MnCo$_{3}$ in I4/mmm, tetragonal was studied in r²SCAN, where its bare conduction-electron plasma energy E$_{p}$ equals 5.13 eV, its minimum principal-axis bare plasma energy ħω_p,min equals 4.76 eV, its lowest plasmon frequency equals 7.40 eV, its −Re(ε)/Im(ε) at a wavelength of 633 nm equals 0.32, its solar absorptance of an opaque sample equals 36 % and its light transmittance τ$_{v}$ of a 10 nm layer equals 22 %.
ZrPdAl$_{2}$ in Pnma, orthorhombic was studied in r²SCAN, where its bare conduction-electron plasma energy E$_{p}$ equals 1.64 eV, its minimum principal-axis bare plasma energy ħω_p,min equals 1.36 eV, its lowest plasmon frequency equals 16.71 eV, its −Re(ε)/Im(ε) at a wavelength of 633 nm equals 0.01, its solar absorptance of an opaque sample equals 43 % and its light transmittance τ$_{v}$ of a 10 nm layer equals 19 %.
TiV2B4 in Immm was studied in r²SCAN, where its bare conduction-electron plasma energy E$_{p}$ equals 3.38 eV, its minimum principal-axis bare plasma energy ħω_p,min equals 3.25 eV, its lowest plasmon frequency equals 23.97 eV, its solar absorptance of an opaque sample equals 43 %, its light transmittance τ$_{v}$ of a 10 nm layer equals 23 % and its width of the energy range where the principal components of Re ε differ in sign equals 0.00 eV.
ScRh$_{3}$B$_{2}$ in P6/mmm, hexagonal was studied in r²SCAN, where its bare conduction-electron plasma energy E$_{p}$ equals 4.04 eV, its minimum principal-axis bare plasma energy ħω_p,min equals 3.53 eV, its lowest plasmon frequency equals 17.63 eV, its −Re(ε)/Im(ε) at a wavelength of 633 nm equals 0.01, its solar absorptance of an opaque sample equals 48 % and its light transmittance τ$_{v}$ of a 10 nm layer equals 30 %.
Within r²SCAN, ScMgPt$_{2}$ in P4/mmm, tetragonal is found to have a bare conduction-electron plasma energy E$_{p}$ of 5.76 eV, a minimum principal-axis bare plasma energy ħω_p,min of 2.38 eV, a lowest plasmon frequency of 12.41 eV, a −Re(ε)/Im(ε) at a wavelength of 633 nm of 0.30, a solar absorptance of an opaque sample of 35 % and a light transmittance τ$_{v}$ of a 10 nm layer of 25 %.
Within r²SCAN, Ru$_{2}$NbGa in P4/mmm, tetragonal is found to have a bare conduction-electron plasma energy E$_{p}$ of 3.86 eV, a minimum principal-axis bare plasma energy ħω_p,min of 2.20 eV, a lowest plasmon frequency of 14.03 eV, a solar absorptance of an opaque sample of 45 %, a light transmittance τ$_{v}$ of a 10 nm layer of 12 % and a width of the energy range where the principal components of Re ε differ in sign of 0.00 eV.
Within r²SCAN, Zr2TcTl in P4/mmm is found to have a bare conduction-electron plasma energy E$_{p}$ of 3.00 eV, a lowest plasmon frequency of 12.60 eV, a solar absorptance of an opaque sample of 43 %, a light transmittance τ$_{v}$ of a 10 nm layer of 14 %, a width of the energy range where the principal components of Re ε differ in sign of 0.00 eV and an average interband ε₂ between 800 and 2500 nm of 32.
MgRh6B5 in C2/m was studied in r²SCAN, where its bare conduction-electron plasma energy E$_{p}$ equals 3.14 eV, its minimum principal-axis bare plasma energy ħω_p,min equals 2.49 eV, its lowest plasmon frequency equals 13.09 eV, its solar absorptance of an opaque sample equals 50 %, its light transmittance τ$_{v}$ of a 10 nm layer equals 25 % and its width of the energy range where the principal components of Re ε differ in sign equals 0.00 eV.
W3Ru in Pm-3n was studied in r²SCAN, where its bare conduction-electron plasma energy E$_{p}$ equals 4.34 eV, its lowest plasmon frequency equals 11.72 eV, its −Re(ε)/Im(ε) at a wavelength of 633 nm equals 0.04, its solar absorptance of an opaque sample equals 32 %, its light transmittance τ$_{v}$ of a 10 nm layer equals 12 % and its average interband ε₂ between 800 and 2500 nm equals 75.
Tm$_{3}$Pt$_{2}$Ga$_{9}$ in Immm, orthorhombic was studied in r²SCAN, where its bare conduction-electron plasma energy E$_{p}$ equals 4.18 eV, its minimum principal-axis bare plasma energy ħω_p,min equals 2.84 eV, its lowest plasmon frequency equals 14.99 eV, its solar absorptance of an opaque sample equals 42 %, its light transmittance τ$_{v}$ of a 10 nm layer equals 18 % and its width of the energy range where the principal components of Re ε differ in sign equals 0.03 eV.
Ba2Au5Zn5 in Amm2 was studied in r²SCAN, where its bare conduction-electron plasma energy E$_{p}$ equals 3.68 eV, its minimum principal-axis bare plasma energy ħω_p,min equals 3.07 eV, its −Re(ε)/Im(ε) at a wavelength of 633 nm equals 0.55, its solar absorptance of an opaque sample equals 34 %, its light transmittance τ$_{v}$ of a 10 nm layer equals 29 % and its width of the energy range where the principal components of Re ε differ in sign equals 0.00 eV.
YAl2 in Fd-3m was studied in r²SCAN, where its bare conduction-electron plasma energy E$_{p}$ equals 3.74 eV, its lowest plasmon frequency equals 14.54 eV, its solar absorptance of an opaque sample equals 41 %, its light transmittance τ$_{v}$ of a 10 nm layer equals 14 % and its average interband ε₂ between 800 and 2500 nm equals 30.